At the SevenNet-0+D3(BJ) (machine-learned potential) level, a 2D form of NaSbSeTe (Pmn21) (1 layer thick) shows a formation energy per atom of -0.5 eV/atom.